α-cristobalite SiO2(101) with 4.9 Q3 silanols (single Si-OH) per nm², reaction O-H* + Zr(NEtMe)4 → O-Zr(NEtMe)3* + HNEtMe (first ligand exchange), 1.63 nm² cell by HSE06-D3(BJ)//r2SCAN+rVV10 (remark: not checked against measurements) => reaction energy ΔE, separated reactants → separated products, at the most favorable site found -2.11 eV